[LDA on r2SCAN+rVV10 geometries] RuAl(110)/FE-Hf0.5Zr0.5O2(001) (Pca2_1)/RuAl(110) junction at zero bias (short circuit), 8 cation planes thick, ordered alloy, CsCl-type RuAl strained to fit the film, abrupt single-domain model, polarization counted from cubic fluorite, with 1/2 O removed for each outermost cation at its top interface, at the bottom electrode (remark: the same calculation in r2SCAN+rVV10 missed its lab check; includes any change in the interface's bonding): switching-induced shift of the electron injection barrier (P away from minus toward the electrode) = -0.12 eV
[r2SCAN+rVV10] shorted FeCAP made of (001)-oriented Pca21 Hf0.5Zr0.5O2 and Mo(110) electrodes, 8 cation planes thick, ordered alloy, bcc Mo strained to fit the film, abrupt single-domain model, polarization counted from cubic fluorite, with Ru in place of the metal of the electrode's first plane at its top interface, at the bottom electrode (remark: this method missed its lab check; an electrode reconstructed; includes any change in the interface's bonding): switching-induced shift of the electron injection barrier (P away from minus toward the electrode) = 0.24 eV, λ_eff of the electrode/film interface = 0.018 angstrom
[r2SCAN+rVV10] (0001)-oriented wurtzite Al0.67Sc0.33N between shorted (111)-oriented platinum electrodes, 8 cation planes thick, ordered alloy with zigzag chains of the rarer cation, fcc Pt strained to fit the film, abrupt single-domain model, with Ti in place of the metal of the electrode's first plane at its top interface, at the bottom electrode (remark: this method missed its lab check; an electrode reconstructed; includes any change in the interface's bonding): switching-induced shift of the electron injection barrier (P away from minus toward the electrode) = -0.57 eV, λ_eff of the electrode/film interface = -0.023 angstrom
[r2SCAN+rVV10] a shorted capacitor of polar (Pca21) Hf0.5Zr0.5O2 (001) between Rh(001) electrodes, 8 cation planes thick, ordered alloy, fcc Rh strained to fit the film, abrupt single-domain model, polarization counted from cubic fluorite (remark: this method missed its lab check; the electrode is strained by up to 6.2%; an electrode reconstructed; includes any change in the interface's bonding): switching-induced shift of the electron injection barrier (P away from minus toward the electrode) = -0.68 eV, λ_eff of the electrode/film interface = -0.048 angstrom
[PBEsol with a finer k-mesh on r2SCAN+rVV10 geometries] capacitor at V = 0 (film: wurtzite AlN (0001), both electrodes: TiN (111) with Ti termination), 8 cation planes thick, rock-salt TiN strained to fit the film, abrupt single-domain model, with 1/3 N removed for each outermost cation at its top interface, at the bottom electrode (remark: the same calculation in r2SCAN+rVV10 missed its lab check; sensitive to spin; includes any change in the interface's bonding): switching-induced shift of the electron injection barrier (P away from minus toward the electrode) = -0.27 eV
[LDA on r2SCAN+rVV10 geometries] (001)-oriented ferroelectric PbZr0.5Ti0.5O3 film (P4mm) sandwiched between short-circuited rhodium-terminated RhAl(001) electrodes, 17 cation planes thick, ending in PbO, ordered alloy, CsCl-type RhAl strained to fit the film, abrupt single-domain model (remark: the same calculation in r2SCAN+rVV10 missed its lab check; the electrode is strained by up to 5.2%; includes any change in the interface's bonding): switching-induced shift of the electron injection barrier (P away from minus toward the electrode) = 0.48 eV
[RPBE on r2SCAN+rVV10 geometries] shorted FeCAP made of (001)-oriented Pca21 Hf0.5Zr0.5O2 and W(110) electrodes, 8 cation planes thick, ordered alloy, bcc W strained to fit the film, abrupt single-domain model, polarization counted from cubic fluorite, with 1/2 N added for each outermost cation at its top interface, at the top electrode (remark: the same calculation in r2SCAN+rVV10 missed its lab check; includes any change in the interface's bonding): switching-induced shift of the electron injection barrier (P away from minus toward the electrode) = -0.23 eV
[LDA on r2SCAN+rVV10 geometries] (0001)-oriented wurtzite Al0.67Sc0.33N between shorted (110)-oriented tungsten electrodes, 8 cation planes thick, ordered alloy with zigzag chains of the rarer cation, bcc W strained to fit the film, abrupt single-domain model, with 2/3 N added for each outermost cation at its top interface, at the top electrode (remark: the same calculation in r2SCAN+rVV10 missed its lab check; an electrode reconstructed; includes any change in the interface's bonding): switching-induced shift of the electron injection barrier (P away from minus toward the electrode) = -0.10 eV
[PBEsol with a finer k-mesh on r2SCAN+rVV10 geometries] shorted FeCAP made of (111)-oriented Pca21 Hf0.5Zr0.5O2 and Ru(0001) electrodes, 6 cation planes thick, ordered alloy, hcp Ru strained to fit the film, abrupt single-domain model, polarization counted from cubic fluorite, with Mo in place of the metal of the electrode's first plane at its top interface, at the bottom electrode (remark: the same calculation in r2SCAN+rVV10 missed its lab check; includes any change in the interface's bonding): switching-induced shift of the electron injection barrier (P away from minus toward the electrode) = -0.25 eV
[LDA on r2SCAN+rVV10 geometries] shorted FeCAP made of (001)-oriented Pca21 Hf0.5Zr0.5O2 and Hf(0001) electrodes, 8-cation-layer ordered-alloy film, hcp Hf coherently strained to it, single domain, atomically abrupt interfaces, cubic fluorite as the polarization reference (remark: the same calculation in r2SCAN+rVV10 missed its lab check; the electrode is strained by up to 5.1%; includes any change in the interface's bonding): switching-induced shift of the electron injection barrier (P away from minus toward the electrode) = -0.54 eV
[PBEsol on r2SCAN+rVV10 geometries] (0001)-oriented wurtzite AlN between shorted (111)-oriented vanadium electrodes, monodomain ferroelectric 8 cation layers thick, bcc V strained to be commensurate with it, sharp interfaces (remark: the same calculation in r2SCAN+rVV10 missed its lab check; an electrode reconstructed; includes any change in the interface's bonding): switching-induced shift of the electron injection barrier (P away from minus toward the electrode) = 0.28 eV
[PBEsol on r2SCAN+rVV10 geometries] a shorted capacitor of polar (Pca21) Hf0.5Zr0.5O2 (001) between Pt(111) electrodes, 8 cation planes thick, ordered alloy, fcc Pt strained to fit the film, abrupt single-domain model, polarization counted from cubic fluorite (remark: the same calculation in r2SCAN+rVV10 missed its lab check; the electrode is strained by up to 5.7%; an electrode reconstructed; includes any change in the interface's bonding): switching-induced shift of the electron injection barrier (P away from minus toward the electrode) = -0.39 eV